F_O in amorphous In-Zn oxide (In:Zn = 2:1), charge +1, as a fluoride ion, with F bonded to Zn at 2.13 Å, In at 2.22 Å, Zn at 2.36 Å, In at 2.47 Å / r2SCAN meta-GGA (remark: a learned potential made the glass) / harmonic wavenumber of the highest localised defect vibration (host immobilised): 346 cm-1 / Bader charge q_Bader of that F: -0.81 e
Pca2₁ ZrO2 with Ga on 3.12% and Nb on 3.12% of the cation sites, σ = 0, Zr30GaNbO64 SQS (one configuration), homogeneous P reversal through Pbcm, O anions traversing the metal planes / r²SCAN+rVV10 (remark: this method missed its lab check; real films switch at far lower fields) / theoretical intrinsic coercivity from the steepest slope of the polarization-reversal path, forward: 12.3 MV/cm / intrinsic switching field from the maximum slope of the energy path, backward: 12.2 MV/cm
BO adsorbed on Al-terminated Al3Ta(110) / r²SCAN+rVV10//rev-vdW-DF2 (remark: the same calculation in rev-vdW-DF2 missed its lab check) / formation energy E_f with respect to gaseous BH3, H2O and H2: -1.74 eV
intact Ga–O bond near the amorphous Al2O3/amorphous InGaZnO4 interface, 2.3 Å into the amorphous InGaZnO4 from interface 1, total charge 0, reaction: among the atoms of Ga-O + H2, a step that breaks Ga-O, In-O, In-O, In-O, Zn-O, Zn-O, Zn-O, O-Al and H-H and forms In-O, In-O, Zn-O, Zn-H, Zn-O, O-H and O-Al / HSE06 hybrid DFT (remark: one path at one site in one model; may include a change elsewhere in the stack; not checked against measurements) / reaction energy, ΔE: 0.53 eV
bare Pt(111) surface, Mo(CO)6 adsorbed, slab cell with a surface area of 1.07 nm² / r²SCAN+rVV10 (remark: a lower, reacted state exists; its electronic state is in doubt) / energy of molecular adsorption, with negative values meaning bound: -2.95 eV
pristine Ru(0001), ordered monolayer of the sulfonic acid C12H26O3S (R-SO3H → RSO3* + ½ H2, R = dodecyl), molecules packed at 3.17 per nm², 1 to a cell / rev-vdW-DF2 (remark: this kind of calculation missed its lab check; such tilts were far too large) / chain tilt angle from the surface normal: 58 degrees
diamond cubic silicon in Fd-3m, C_Si–Cu_i pair, spin-polarized, total moment 1 μB at charge state 0 and 0 μB at charge state -1, not the lowest-energy structure but a metastable one at charge state 0 / DD-r²SCAN (remark: one charge is never the lowest (negative U); the pair isn't bound at some charges; one vibration describes it poorly; such barriers missed their lab check, and real ones can be far lower) / classical electron capture barrier at charge 0 from the configuration coordinate diagram: 0.02 eV / Marcus activation energy for electron capture by the defect in charge state 0: 0.00 eV / Marcus barrier for hole capture in charge state -1: 0.11 eV
bare Ag(111), ordered monolayer of the phosphonic acid C8H19O3P (R-PO(OH)2 → RPO3H* + ½ H2, R = octyl), 4.63 molecules per nm², 1 per cell / optB88-vdW on rev-vdW-DF2 geometries (remark: not checked against measurements; noisy by about 0.05 eV) / bare-substrate work function: 4.80 eV
AlMe3 adsorbed on α-quartz SiO2(10-10) with 7.6 vicinal silanols per nm², molecular adsorption, coverage 0.76 nm⁻² / RPBE-D3//r²SCAN+rVV10 (remark: the same calculation in r2SCAN+rVV10 missed its lab check; counts from the monomer, though the vapour can be largely dimers) / adsorption energy (negative if bound): -0.85 eV
Pca2₁ HfO2 with Lu on 3.12% and Nb on 3.12% of the cation sites, fully relaxed Hf30LuNbO64 supercell, one special quasi-random structure / DFT (PBEsol) (remark: not checked against measurements) / B_H: 217 GPa / shear modulus G (VRH): 112 GPa
gaseous ZrCpH3⁺, doublet, rearranged, cation of: (cyclopentadienyl)trihydridozirconium / ωB97X-D3(BJ) / zero point energy (ZPE): 2.907 eV
hexagonal titanium diboride in P6/mmm, Co_Ti, rich conditions defined by equilibrium with the elemental solids or by vacancy formation energies falling to zero, other intermetallic or compound phases disregarded / RPBE on r²SCAN geometries (remark: not checked against measurements; may not be converged with the cell's size) / solution energy of Co under Ti-rich conditions, relative to bulk Co: 4.13 eV / solution energy of Co under B-rich conditions, relative to bulk Co: 1.02 eV
bare (110) face of RuAl, Si atom (bonded to 3 H and Cl) of intact adsorbed SiH3Cl, θ = 1.00 nm⁻² / r²SCAN ΔSCF on r²SCAN+rVV10 geometries (remark: its lab check passed, but had no case like this; at best metastable, as a reacted form is lower) / Si 2p3/2 core-level binding energy (CLBE, Fermi-level reference, aligned to one measured peak): 101.64 eV
the reaction MoO2(NH)Br* → MoO2NBr* + H* on Mo/N-terminated β-Mo2N(001) / harmonic transition-state theory on RPBE//rev-vdW-DF2 (remark: the program warned about an electronic state) / log10 of the forward rate constant in s⁻¹ at 200 °C: -2.2 / log10 of the forward rate constant in s⁻¹ at 300 °C: 0.5 / log10 of the forward rate constant in s⁻¹ at 400 °C: 2.4
4H-SiC (P63mc) with As on 1.56% of the Si sites (7.6×10²⁰ cm⁻³), periodic array of neutral dopants, site beside 4 C (quasi-cubic), at the undoped r2SCAN lattice, site symmetry 3m, no spin-orbit coupling / HSE06 on r²SCAN geometries (remark: this method missed its lab check; another form is close in energy, and other methods may prefer it) / E_F relative to the VB edge: 3.367 eV / electron optical mass: 0.433 m0 / ħω_p: 1.55 eV
unsupported 6-cation-layer (001) slab cleaved from ferroelectric o-HfO2 (Pca21), polar c direction, ε_∥ = -1.5% (biaxial), each 25 Å² cell carrying 1 extra OH⁻ on its positive surface and 1 extra H⁺ on its negative surface / LDA on r²SCAN+rVV10 geometries (remark: not checked against measurements; rough, as the bare film leaves this phase) / energy of reaction of the pristine film with H2O, per charge pair formed on its faces (negative if exothermic): -1.520 eV